Simulation summary

Compound  System  Functional  Remark  Result
rhombohedral MoS<sub>2</sub>  oxygen interstitial (O<sub>i</sub>)  DD-RSH-CAM  a further charge may be stable; a lower state may be missing; this method missed its lab check  only stable charge 0.00 e
amorphous In-Ga-Zn oxide (In:Ga:Zn = 2:1:1)  O atom (bonded to 2 In and 1 Ga; 3.13 Å from the defect) at an O vacancy (charge 0; the missing O was bonded to 1 In, 1 Ga and 1 Zn; nearest metals Ga at 1.5 Å, In at 1.7 Å, Zn at 2.0 Å, Ga at 3.1 Å and Zn at 3.5 Å)  LAK on r2SCAN geometries  such values missed their lab check; a learned potential made the glass  quadrupole coupling C_Q of ¹⁷O 4.23 MHz
uncoated AlN(10-10) substrate  ordered monolayer of the thiol C18H38S (R-SH → RS* + H*, R = octadecyl, H* on a surface anion), 2.59 molecules per nm², 2 per cell  rev-vdW-DF2  this kind of calculation missed its lab check  monolayer thickness (from the uncoated surface's top atom to the molecules', not counting H) 12.6 Å
the reaction AlH(CH3)F* → AlH(CH3)* + F* on Al-terminated Al3Ta(110)  -  r2SCAN+rVV10//rev-vdW-DF2  the same calculation in rev-vdW-DF2 missed its lab check; the top lies below the separated reactants or products  activation barrier from the adsorbed reactant 0.69 eV; energy of the transition state relative to the gas-phase reactant -1.62 eV